First-principles data

Task: estimate the r2SCAN + Kubo-Greenwood on PBEsol geometries result for phosphorus atoms randomly occupying aluminum lattice sites in copper dialuminide (space group I4/mcm) (mean over directions with stationary atoms, defect-to-lattice-site ratio 6.2:100, or 9% of the aluminum positions).
Answer: residual resistivity 27.8 μΩ cm and residual resistivity per defect concentration 4.5 μΩ cm per % of sites

Task: estimate the r2SCAN + Kubo-Greenwood on PBEsol geometries result for randomly placed Pt atoms on Co sites in CoSi2 (space group Fm-3m) (12.1 per 100 lattice sites, or 36% of the Co sites, atoms at rest, averaged over directions) (remark: the extrapolation to zero broadening is over 20% unsure).
Answer: residual resistivity 12.7 μΩ cm and residual resistivity per defect concentration 1.1 μΩ cm per % of sites

Q: What does LDA + Kubo-Greenwood on PBEsol geometries give for bromine atoms randomly occupying aluminum lattice sites in aluminium (space group Fm-3m) (5.8 defects per 100 lattice sites, static lattice, directionally averaged) (remark: the lattice partly rebuilt itself on relaxing; a cell changed shape, which a film might not allow)?
A: The residual resistivity is 23.6 μΩ cm and the residual resistivity per defect concentration is 4.1 μΩ cm per % of sites.

Task: estimate the PBEsol + Kubo-Greenwood result for platinum atoms randomly occupying rhodium lattice sites in elemental rhodium (space group Fm-3m) (5.8 defects per 100 lattice sites, static lattice, directionally averaged) (remark: the extrapolation to zero broadening is over 20% unsure; may be somewhat high, as the method gives the perfect crystal a resistivity too; spin-orbit coupling, which is left out, would probably raise it).
Answer: residual resistivity 1.3 μΩ cm and residual resistivity per defect concentration 0.23 μΩ cm per % of sites

Q: What does r2SCAN + Kubo-Greenwood on PBEsol geometries give for random substitution of nickel by vanadium in nickel monosilicide (space group Pnma) (defects on 3.1 out of 100 sites in the crystal or 6% of nickel positions, ferromagnetic start, no atomic motion, orientational average, majority and minority spins conducting in parallel) (remark: spin mixing could raise it; this functional tends to overestimate metals' moments)?
A: The residual resistivity is 81.4 μΩ cm and the residual resistivity per defect concentration is 26 μΩ cm per % of sites.